compound; space group; case; theory; remark; result
a-SiO2 (4.1 OH/nm²); -; "band of the rock of CH3 bonded to Si (the highest in wavenumber of 3 such; 2 modes per cell) at the reacting site before the step O-H* + O-SiMe2(NMe2)* → (O)2SiMe2* + HNMe2 (earlier: SiMe2(NMe2)2 binds at O-H and loses NMe2 as HNMe2), 1.5 nm² cell"; r2SCAN+rVV10; "such values missed their lab check in r2SCAN+rVV10; one small patch, and a learned potential made the glass"; "harmonic wavenumber of the lowest mode in the band 838 1/cm; harmonic vibrational frequency of the band's highest mode 853 1/cm; harmonic frequency ω seen with the IR field perpendicular to the surface plane 853 1/cm; band position (harmonic, electric vector parallel to the surface) 840 1/cm"
Si(100)-(2×1), with one NH2 and one H on each dimer, and every NH2 on the same side of the row; -; reaction N-H* + BCl3 → N-BCl2* + HCl (first ligand exchange), 1.18 nm² cell; HSE06-D3(BJ)//r2SCAN+rVV10 with a ωB97M-V cluster correction; not checked against measurements; "energy change on reactant adsorption (adsorbed minus separated) -1.61 eV; ΔE from infinitely separated reactants to infinitely separated products -0.74 eV; net energy change for adsorption plus surface reaction, starting from separated reactants and excluding product desorption -1.52 eV; desorption energy of the gaseous byproduct 0.78 eV"
AlHF on Al/Ni-terminated NiAl(110); -; -; optB88-vdW//rev-vdW-DF2; the same calculation in rev-vdW-DF2 missed its lab check; formation energy relative to Al(s) and HF(g) -2.35 eV
(2×1) Si0.5Ge0.5(100) with one hydrogen atom chemisorbed on each atom of the surface dimers; -; "etch step (*Si)SiH3 + H(g) → *Si• + SiH4(g) (H• breaking the last Si-Si back bond; once the site has reacted with 2 H2), at a site with one Si that starts bonded to H at 1.48, H at 1.49, H at 1.49 and Si at 2.35 Å, whose 2.35 Å bond breaks, 1.22 nm² cell"; RPBE//r2SCAN+rVV10; "not checked against measurements; may include the relief of strain in an etched pit; one random arrangement of the alloy"; "relative energy of the separated products (separated reactants = 0) -1.86 eV; energy of reaction from infinitely separated reactants to surface-bound products prior to desorption -1.69 eV; desorption energy E_des of the volatile product -0.17 eV"
amorphous InGaZnO4 with a low mass density of 4.75 g cm⁻³; -; "O atom (bonded to 2 In and 1 Ga; 3.42 Å from the defect) at an O vacancy holding one H (charge -1; as H on metal; the missing O was bonded to 2 In, 1 Ga and 1 Zn; nearest metals Ga at 1.7 Å, Zn at 2.6 Å, In at 2.6 Å, In at 3.0 Å and Zn at 3.4 Å)"; HSE06 on r2SCAN geometries; "such values missed their lab check; a learned potential made the glass; it may ionize in a larger cell; metals trap two of the electrons, and in HSE06 such forms are almost never as stable as charge +1; includes a lasting rearrangement of the glass"; ¹⁷O quadrupole coupling C_Q (eQV_zz/h) 5.44 MHz
thermal (plasma-free) ALD of Mo on Mo(321), MoCl4 + HCOOH chemistry; -; doses: 10 Pa for 2 s then 100 Pa for 10 s, with 5 s purges; a mean-field microkinetic model on r2SCAN+rVV10//rev-vdW-DF2 (worse than guessing on published processes); "this model missed its lab check; every site acts as a step edge in the model; no growth of Mo, with solid MoCl2 favoured; that may be false, as this functional puts deposition too far uphill"; "net per-cycle Mo growth at 200 °C 0.00 atoms/nm²; net per-cycle Mo growth at 300 °C 0.00 atoms/nm²"
CuAu-I ordered In0.5Ga0.5As; P-4m2; migration of the magnesium interstitial, an ordered alloy, path: the lowest for long-range travel within one plane, charge +2; DFT (PBEsol); "a rival form or path lies close; not checked against measurements"; "lowest principal value of the elastic dipole difference, saddle point minus orientation-averaged ground state (positive = expansive) -1.4 eV; intermediate principal component of the activation elastic dipole, saddle point minus orientation-averaged ground state (positive if it expands the crystal) 2.0 eV; largest eigenvalue of ΔPij = Pij(saddle) − ⟨Pij(ground state)⟩ averaged over orientations (positive for lattice expansion) 2.9 eV"
Sr2N; R-3m; r2SCAN structure; HSE06 hybrid DFT; without dispersion, so weakly bound layers or chains may lie too far apart; "product of bulk resistivity and electron mean free path for current along a, with constant mean free path 26.0 ×10⁻¹⁶ Ω m²; resistivity–mean free path product for transport along c, constant-λ approximation 364 ×10⁻¹⁶ Ω m²; resistivity times electron mean free path (same λ for all states, from the directional mean of the conductivity) 37.7 ×10⁻¹⁶ Ω m²"
rutile TiO2 with 2 Al_Ti and 1 V_O per 8-f.u. cell; -; lowest arrangement found, (001) film clamped to the lattice of RuO2, space group Cm, the ideal rutile cell's axes a ≤ b; PBEsol on r2SCAN+rVV10 geometries; not checked against measurements; "site-averaged aa component of the Al Born effective charge tensor 3.45 e; average Born effective charge of Al along the b axis 3.45 e; average dynamical effective charge of aluminum in the c direction 3.49 e; site-averaged aa component of the Ti Born effective charge tensor 5.34 e; average Born effective charge of Ti along the b axis 5.34 e; average dynamical effective charge of titanium in the c direction 6.38 e"
adsorbed NH2 on the Al/Rh-terminated (110) surface of RhAl; -; 1.01 nm² cell; rev-vdW-DF2; "not checked against measurements; the surface itself rearranges; at best metastable in rev-vdW-DF2"; E_f per adsorbate at 14.8 nm⁻² (average, referenced to NH3(g) and H2(g)) 0.22 eV
clean (010) face of orthorhombic NiSi (Pnma, shortest axis b); -; "surface Ni atom (bonded to 4 Si, and to Cl of the adsorbate; 0.2 Å above the adsorbate-free surface's top heavy atom; one of 2 alike) beside intact adsorbed SOCl2, coverage 0.89 per nm²"; r2SCAN+rVV10; "the thin slab distorts; the surface is metastable, as it has a lower form; at best metastable, as a reacted form is lower"; "shortest Ni–Si bond 2.23 angstrom; length of the longest nickel–silicon bond 2.35 angstrom; surface–adsorbate Ni–Cl bond length 2.26 angstrom"
the Al vacancy on Al-terminated D022 Al3Nb(001); -; ideal cut, lowest-energy termination; r2SCAN meta-GGA; "this method missed its lab check on pure metals' adatoms; uses lower magnetic states in which it wasn't relaxed; this ideal face wouldn't be stable in equilibrium"; activation energy for migration 0.42 eV
dissociative electron attachment to gas-phase IrH2F2 yielding IrHF2⁻ + H; -; -; ωB97M-V//ωB97X-D3(BJ); not checked against measurements; thermochemical threshold at 0 K 0.10 eV
single Se atom adsorbed on a suspended 2H-WS2 monolayer; -; -; dielectric-dependent range-separated hybrid r2SCAN; "depends on the cell's size; a charge is only barely stable; such values missed their lab check"; "E(+/0) - E_VBM 0.06 eV; E_CBM - E(+/0) 2.87 eV; vacuum-referenced (+1/0) charge transition level -6.37 eV"
reaction HfO(OH)(g) + e⁻ → HfO(g) + OH⁺(g) + 2e⁻; -; -; r2SCAN-D4//ωB97X-D3(BJ); not checked against measurements; thermochemical threshold at 0 K 18.14 eV
hydroxylated alpha-Al2O3 (0001) surface with 15.3 bridging OH groups per square nanometre; -; reaction O-H* + RuCp2 → O-Ru(C5H5)* + CpH (first ligand exchange), 1.37 nm² cell; rev-vdW-DF2//r2SCAN+rVV10; not checked against measurements; "energy of adsorption before reaction, with negative values for bound states -0.69 eV; reaction energy after desorption of the gaseous product, relative to the separated reactants 1.68 eV; energy of the separated products relative to the separated reactants, at the best site found 1.46 eV; E_rxn with the gaseous product still adsorbed, relative to the separated reactants 2.52 eV"
I⁻ production by DEA to gas-phase SbH2I with SbH2 as the neutral fragment; -; -; ωB97M-V//ωB97X-D3(BJ); not checked against measurements; thermochemical threshold at 0 K -0.93 eV
(Y, Ta) co-doped monoclinic HfO2 (P21/c) with 6.25% Y and 6.25% Ta on the cation sites; -; clamped to the polar phase's (001) plane at +2% biaxial strain, in its own lowest orientation, one quasi-random Hf28Y2Ta2O64 cell; r2SCAN meta-GGA; not checked against measurements; computed energy gap (counting any defect levels) 4.10 eV
Al3V (vanadium trialuminide); I4/mmm; aluminum monovacancy (v_Al), D022 structure; r2SCAN meta-GGA; "not checked against measurements; uses lower magnetic states in which it wasn't relaxed"; "ΔVm (c axis) 2.2 Å^3; attempt frequency ν* along the c axis (Vineyard) 9.3 THz; magnitude of the imaginary frequency at the saddle point along c 4.9 THz"
polar orthorhombic Hf0.5Zr0.5O2 (space group Pca2₁); -; (111) film at +3% biaxial strain, one quasi-random Hf16Zr16O64 cell, single domain, axis 1 the long one and 3 along the polarization as counted from fluorite; r2SCAN+rVV10; not checked against measurements; effective thin-film piezoelectric coefficient d33,f (substrate-clamped, along the surface normal) -0.36 pm/V
oxygen vacancy near the a-SiO2/a-InGaZnO4 interface; -; 3.0 Å into the amorphous SiO2 from interface 2, at a site bonded to 2 Si; HSE06 hybrid DFT; "one site in one model; not converged with the cell's size; this method missed its lab check"; effective correlation energy U for defect charge q = +1 -3.36 eV
a-InGaZnO (In:Ga:Zn = 5:1:6); -; "In atom (bonded to 4 O and 1 H; to 5 O without the defect; 1.87 Å from the defect) at an O vacancy holding one H (charge +1; as H on metal; the missing O was bonded to 1 In, 1 Ga and 2 Zn; nearest metals Ga at 1.8 Å, Zn at 2.0 Å, In at 2.1 Å, Zn at 2.7 Å and Zn at 3.0 Å)"; HSE06 on r2SCAN geometries; "such values missed their lab check, which had only other elements; a learned potential made the glass"; indium-115 quadrupolar coupling C_Q -182 MHz
the reaction CHNH2* → CHNH* + H* on Si-terminated hexagonal MoSi2(10-11); -; -; harmonic transition-state theory on RPBE//rev-vdW-DF2; -; "log10 of the rate constant of the forward reaction in s⁻¹ at 200 °C 3.5; log10 of the rate constant of the forward reaction in s⁻¹ at 300 °C 5.2; log10 of the rate constant of the forward reaction in s⁻¹ at 400 °C 6.4; log10 of the reverse reaction rate per site in s⁻¹ at unit coverages and 300 °C 0.4"
Ir(111) with a quarter monolayer of O adsorbed at fcc hollows in a (2×2) pattern; -; "surface Ir atom (bonded to O and 9 Ir, and to In of the adsorbate; 1.2 Å below the adsorbate-free surface's top heavy atom; one of 3 alike) beside reacted InMe3 (split into CH3In (on Ir) and 2 × CH3 (on Ir)), coverage 0.98 per nm²"; PBEsol ΔSCF on r2SCAN+rVV10 geometries; "its lab check passed, but had no case like this; other products may be lower"; "Ir 4f7/2 core-level binding energy (CLBE, Fermi-level reference, aligned to one measured peak) 60.66 eV; Ir 4f7/2 binding energy shift relative to the substrate peak -0.15 eV"